Simulation summary

Q: What does DFT-HSE06 give for Zn4SnTe5 (I4/mmm)?
A: The cell volume per atom is 25.3 Å^3/atom.

Q: What does r2SCAN+rVV10 give for Pd₃Nb₃Ti₃Zr₂Hf (Cmm2, No. 35)?
A: The formation energy from the elements is -0.33 eV atom⁻¹.

Task: estimate the DFT-HSE06 result for Ga₇P₅As₂ (R3m, No. 160).
Answer: calculated band gap 1.92 eV

Q: What does DFT-r2SCAN give for FePt2Ni (P4/mmm) (+0.5% biaxial strain in the (001) plane)?
A: The cell volume per atom is 13.6 Å^3/atom.

Task: estimate the GW (G₀W₀@PBEsol) result for Bi2SiO5 (Cmc21).
Answer: calculated band gap 3.80 eV

Task: estimate the GW (G₀W₀@r2SCAN) result for LiTaN2 (I-42d).
Answer: calculated minimum direct band gap 3.508 eV

Q: What does DFT-r2SCAN give for Ga3AlP2N2 (Cmm2)?
A: The shear modulus (VRH average) is 73.15 GPa, the Hill-averaged Young's modulus is 183.6 GPa, the polycrystalline Poisson's ratio ν (Hill average) is 0.255, the Vickers hardness predicted by an empirical model is 11.05 GPa, the longitudinal sound velocity vl (polycrystalline) is 7.089 km/s and the aggregate shear-wave velocity VS is 4.066 km/s.

Task: estimate the DFT-PBEsol result for ZnHf₄C₂S (P-6m2, No. 187).
Answer: bulk modulus B0 151 GPa

Q: What does DFT-r2SCAN give for As₂S₅ (Fdd2, No. 43)?
A: The formation energy from the elements is -0.10 eV atom⁻¹.
When As2S5 (amorphous) is measured, the formation enthalpy is -146 kJ/mol (298.15 K).

Q: What does PBEsol+D3(BJ) give for PbZn4Se2Te3 (R3m)?
A: The harmonic average of the effective mass of holes over crystal directions is 0.281 m_e.

Task: estimate the LDA+U result for CdZnMg₂S₄ (I-4, No. 82).
Answer: static dielectric constant ε0 7.7

Task: estimate the DFT-PBEsol result for KAsF₄ (C2, No. 5) (remark: doubtful).
Answer: harmonic average of the effective mass of holes over crystal directions 6.737 m_e

Q: What does SevenNet-l3i5 (machine-learned potential) give for V₃NbLu₄Si₄ (I-42m, No. 121)?
A: The elastic modulus C44 is 39.71 GPa, the polycrystalline Poisson's ratio ν (Hill average) is 0.360, the longitudinal sound velocity vl (polycrystalline) is 4.041 km/s, the aggregate shear-wave velocity VS is 1.892 km/s and the θD from the mean sound velocity is 238.5 K.

Task: estimate the DFT-PBEsol result for LaSeO₃F (P2₁/m, No. 11).
Answer: formation energy from the elements -2.41 eV atom⁻¹

Q: What does PET-OMat-S (machine-learned potential) give for Pt₂EuSrGe₆ (Amm2, No. 38)?
A: The shear modulus (VRH average) is 31.49 GPa, the Hill-averaged Young's modulus is 83.58 GPa, the polycrystalline Poisson's ratio ν (Hill average) is 0.327, the longitudinal sound velocity vl (polycrystalline) is 3.800 km/s, the aggregate shear-wave velocity VS is 1.926 km/s and the θD from the mean sound velocity is 233.6 K.

Q: What does DFT (LDA) give for InGaAs2O8 (Immm)?
A: The cell volume per atom is 10.2 Å^3/atom.

Task: estimate the PET-OMAD-S (machine-learned potential) result for AlNi₂Mg (P4/mmm, No. 123).
Answer: shear modulus (VRH average) 46.79 GPa, Hill-averaged Young's modulus 124.9 GPa, elastic modulus C11 234.9 GPa, elastic modulus C12 26.26 GPa, elastic modulus C13 116.0 GPa and elastic modulus C33 148.3 GPa

Task: estimate the PET-MAD-S 1.6 (machine-learned potential) result for Nb3Ru (Immm).
Answer: formation energy from the elements -0.19 eV atom⁻¹

Task: estimate the DFT-HSE06 result for Al4PAs2Sb (Pmm2) (remark: doubtful: it includes the strain energy of another functional's geometry).
Answer: formation energy from the elements -0.54 eV atom⁻¹

Task: estimate the PET-OMat-S (machine-learned potential) result for Al₂InN₃ (P3m1, No. 156).
Answer: cell volume per atom 12.3 Å^3/atom

Q: What does DFT-PBEsol give for Hf5W (P4/mmm)?
A: The in-plane ρ0 × λ (⊥ c) is 5.949 10⁻¹⁶ Ω m², the ρλ figure of merit for c-axis transport is 18.57 10⁻¹⁶ Ω m², the polycrystalline Poisson's ratio ν (Hill average) is 0.330, the longitudinal sound velocity vl (polycrystalline) is 3.551 km/s, the aggregate shear-wave velocity VS is 1.790 km/s and the θD from the mean sound velocity is 218.6 K.

Task: estimate the DFT-HSE06 result for AlGaSc₂N₄ (P4/mmm, No. 123) ((001) in-plane biaxial strain of +2.4%).
Answer: cell parameter a 3.142 Å, c lattice constant 8.565 Å, volumetric mass density 4.766 g/cc, average distance from each atom to its closest neighbor 2.118 Å, shortest N nearest-neighbour distance 2.075 Å and distance from nitrogen to the furthest atom in its first coordination sphere 2.222 Å

Q: What does SOGGA give for Fe6CoNi3 (Amm2)?
A: The cell volume per atom is 10.7 Å^3/atom.

Q: What does DFT-r2SCAN give for Ni₃Pd₃GeSi₂ (P-6, No. 174)?
A: The basal-plane resistivity due to electron-phonon scattering at 300 K is 18.22 micro-ohm cm, the ρc (phonon-limited, 300 K) is 18.46 micro-ohm cm, the electron-phonon coupling strength λ is 0.218 and the electron mean free path at 300 K is 12.30 nm.